Calculated properties

## Ni2As2S3Se3 (R3), on the lattice of Ni2P2S3Se3
r²SCAN+rVV10 results
mean distance to the nearest neighbour: 2.365 Å
mean distance from the As site to its 4 nearest neighbours: 2.575 Å

## GaSe, sheet, +1.5% biaxial strain in its plane
r²SCAN results
mean distance to the nearest neighbour: 2.461 Å
height between the outermost atoms: 4.705 Å
shortest distance from Ga to its first shell of neighbours: 2.442 Å
longest distance from Ga to its first shell of neighbours: 2.481 Å

## NaPAsI (Pmm2), on the lattice of AgPAsI
GGA-PBEsol results
mean distance to the nearest neighbour: 2.511 Å
mean distance from the Na site to its 8 nearest neighbours: 3.022 Å

## BiAsN2F2 (C2/c), +4.5% shear strain between [001] and [010]
PBE+D3(BJ) results
mean distance to the nearest neighbour: 1.833 Å
shortest distance from As to its first shell of neighbours: 1.730 Å
longest distance from As to its first shell of neighbours: 1.802 Å

## Li2Mg3As2Te (P4/mmm), on the lattice of Li2Mg3As2Se
GGA-PBE results
mean distance to the nearest neighbour: 2.727 Å
mean distance from the Te site to its 6 nearest neighbours: 2.754 Å

## SnTiS2Se2 (P2/m), on the lattice of SnHfS2Se2
PBE+D3(BJ) results
mean distance to the nearest neighbour: 2.528 Å
mean distance from the Ti site to its 6 nearest neighbours: 2.553 Å

## In6SbAs2P3 (P31m), +2% biaxial strain in the (0001) plane, other dimensions held
GGA-PBE results
mean distance to the nearest neighbour: 2.657 Å
shortest distance from As to its first shell of neighbours: 2.676 Å
longest distance from As to its first shell of neighbours: 2.719 Å

## ordered Ga0.75Al0.25P (Cm), +2% biaxial strain in the (010) plane, other dimensions held
r²SCAN results
mean distance to the nearest neighbour: 2.385 Å
shortest distance from Ga to its first shell of neighbours: 2.385 Å
longest distance from Ga to its first shell of neighbours: 2.404 Å

## ordered InP0.5As0.5 (P-4m2), +4.5% shear strain between [110] and [001]
GGA-PBEsol results
mean distance to the nearest neighbour: 2.565 Å
shortest distance from As to its first shell of neighbours: 2.607 Å
longest distance from As to its first shell of neighbours: 2.633 Å

## SiSe2 (silicon(IV) selenide), free-standing 2D crystal
GGA-PBE results
mean distance to the nearest neighbour: 2.485 Å
height between the outermost atoms: 2.877 Å
lattice constant a: 3.510 Å
mean distance from the Si site to its 6 nearest neighbours: 2.485 Å

## Hg2SnSe4 (I-4), -3% biaxial strain in the (001) plane, other dimensions held
LDA results
mean distance to the nearest neighbour: 2.561 Å
shortest distance from Se to its first shell of neighbours: 2.536 Å
longest distance from Se to its first shell of neighbours: 2.625 Å

## Rb3Bi2 (C2/c), on the lattice of Cs3Bi2
GGA-PBEsol results
mean distance to the nearest neighbour: 3.521 Å
mean distance from the Rb site to its 10 nearest neighbours: 4.089 Å

## FeO (Fm-3m), +3.38% shear strain between [110] and [001]
GGA-PBE results
mean distance to the nearest neighbour: 2.156 Å
shortest distance from Fe to its first shell of neighbours: 2.156 Å
longest distance from Fe to its first shell of neighbours: 2.156 Å

## NiAs-type manganese monoselenide, +1% uniaxial strain along [1-100], other dimensions held
GGA-PBE results
mean distance to the nearest neighbour: 2.682 Å
shortest distance from Se to its first shell of neighbours: 2.682 Å
longest distance from Se to its first shell of neighbours: 2.694 Å

## NiAl2 (I4/mmm), +6.75% shear strain between [001] and [100]
GGA-PBEsol results
mean distance to the nearest neighbour: 2.486 Å
shortest distance from Al to its first shell of neighbours: 2.486 Å
longest distance from Al to its first shell of neighbours: 2.728 Å

## Tl3AsS3 (R3m), +2.25% shear strain between [0001] and [11-20]
GGA-PBEsol results
mean distance to the nearest neighbour: 2.584 Å
shortest distance from S to its first shell of neighbours: 2.270 Å
longest distance from S to its first shell of neighbours: 2.270 Å

## Ti2CN (Pmm2), +2.4% biaxial strain in the (100) plane, other dimensions held
GGA-PBE results
mean distance to the nearest neighbour: 2.211 Å
shortest distance from N to its first shell of neighbours: 2.206 Å
longest distance from N to its first shell of neighbours: 2.219 Å

## BiI3 (bismuth(III) iodide) (P-3), +3.6% biaxial strain in the (0001) plane, other dimensions held
PBE+D3(BJ) results
mean distance to the nearest neighbour: 3.104 Å
shortest distance from Bi to its first shell of neighbours: 3.102 Å
longest distance from Bi to its first shell of neighbours: 3.122 Å

## WTa3O8 (Cmmm), +3% biaxial strain in the (001) plane, other dimensions held
GGA-PBE results
mean distance to the nearest neighbour: 2.077 Å
shortest distance from Ta to its first shell of neighbours: 2.087 Å
longest distance from Ta to its first shell of neighbours: 2.124 Å

## Ba2TiSnO6 (P4/mmm), -3% biaxial strain in the (001) plane, other dimensions held
GGA-PBE results
mean distance to the nearest neighbour: 2.148 Å
shortest distance from Ba to its first shell of neighbours: 2.814 Å
longest distance from Ba to its first shell of neighbours: 2.867 Å

## antifluorite sodium monoxide, +4.5% shear strain between [001] and [110]
GGA-PBEsol results
mean distance to the nearest neighbour: 2.351 Å
shortest distance from O to its first shell of neighbours: 2.351 Å
longest distance from O to its first shell of neighbours: 2.440 Å

## BC2As (Pmm2), +2% biaxial strain in the (100) plane, other dimensions held
GGA-PBEsol results
mean distance to the nearest neighbour: 1.777 Å
shortest distance from B to its first shell of neighbours: 1.717 Å
longest distance from B to its first shell of neighbours: 1.717 Å

## BaPbTiSnO6 (P42/mmc), -2.4% uniaxial strain along [001], other dimensions held
GGA-PBE results
mean distance to the nearest neighbour: 2.149 Å
shortest distance from Ti to its first shell of neighbours: 1.936 Å
longest distance from Ti to its first shell of neighbours: 1.987 Å

## TiMoRuCo (Pmmm), on the lattice of WMoRuCo
GGA-PBEsol results
mean distance to the nearest neighbour: 2.663 Å
mean distance from the Ti site to its 12 nearest neighbours: 2.677 Å